r²SCAN + T-matrix and Boltzmann transport predicts that the Cu_Si defect in 3C-silicon carbide (space group F-43m) (charge q = 0, 2S = 3, n_def = 1×10²⁰ cm⁻³) (remark: this method missed its lab check; leaves out scattering by the defect's spin or reorientation; may not be converged in the phonon mesh) has a lattice thermal conductivity at 300 K (with only the defect's mass change) of 294 W/(m K) and a lattice thermal conductivity at 300 K (with only the defect's force-constant change) of 312 W/(m K).